Simulation summary

Q: What does GGA-PBEsol give for FeCo2Ni [P4/mmm]?
A: The lattice constant a is 3.474 Å and the lattice constant c is 3.504 Å.

Q: What does GGA-PBE give for substitutional Te on the Se site in GeSiS2Se2 [P1, triclinic] (1/12 substitution)?
A: The lattice constant a is 5.770 Å, the lattice constant b is 6.044 Å, the lattice constant c is 6.193 Å, the mean distance from the doped site to its 2 nearest neighbours is 2.546 Å and the change in volume per atom is 1.367 %.

Q: What does r2SCAN meta-GGA give for Si5C4Ge [Cm, monoclinic]?
A: The lattice constant a is 10.78 Å, the lattice constant b is 3.163 Å and the lattice constant c is 8.008 Å.

Q: What does r2SCAN meta-GGA give for ZrTaIr2Si2 [Pmn21]?
A: The lattice constant a is 3.863 Å, the lattice constant b is 6.475 Å and the lattice constant c is 7.343 Å.

Task: estimate the GGA-PBEsol result for Ga substituting for Al in InAlN2 [I-42d] (1 in 10).
Answer: lattice constant a 4.706 Å, lattice constant c 9.221 Å, mean distance from the doped site to its 4 nearest neighbours 1.951 Å and change in volume per atom 0.442 %

Task: estimate the GGA-PBEsol result for Na2CdSnTe4 [I-42m, tetragonal].
Answer: lattice constant a 8.199 Å, lattice constant c 7.084 Å, density 5.493 g/cm³, mean distance to the nearest neighbour 2.953 Å and shortest distance between two atoms 2.778 Å

Q: What does DFT-LDA give for substitutional F on the O site (site 8 of 10) in Ta3NbO10 [Pm, monoclinic] (5% F-doped)?
A: The lattice constant a is 3.830 Å, the lattice constant b is 3.826 Å, the lattice constant c is 13.00 Å, the mean distance from the doped site to its 2 nearest neighbours is 2.049 Å and the change in volume per atom is 0.729 %.

Task: estimate the PBE+D3(BJ) result for TaMo3S6Te2 [P-6m2, hexagonal].
Answer: lattice constant a 3.262 Å and lattice constant c 24.93 Å

Task: estimate the GGA-PBE result for Ga substituting for Mg in SrMg2FeH8 [P-3m1] (1 in 6).
Answer: lattice constant a 4.444 Å, lattice constant c 6.641 Å, mean distance from the doped site to its nearest neighbour 1.737 Å and change in volume per atom -0.972 %

Task: estimate the r2SCAN meta-GGA result for Li7Pb2 [Cmmm].
Answer: lattice constant a 10.03 Å, lattice constant b 13.95 Å and lattice constant c 4.759 Å

Task: estimate the r2SCAN meta-GGA result for Nb substituting for W in TaWCo6 [P4/mmm] (1 in 4).
Answer: lattice constant a 3.585 Å, lattice constant c 7.174 Å, mean distance from the doped site to its 12 nearest neighbours 2.541 Å and change in volume per atom 0.410 %

Q: What does GGA-PBE give for substitutional Cd on the Ba site in Ba2HfZrO6 [P4/mmm, tetragonal] (1/8 substitution)?
A: The lattice constant a is 4.212 Å, the lattice constant c is 8.438 Å, the mean distance from the doped site to its 12 nearest neighbours is 2.933 Å and the change in volume per atom is -0.167 %.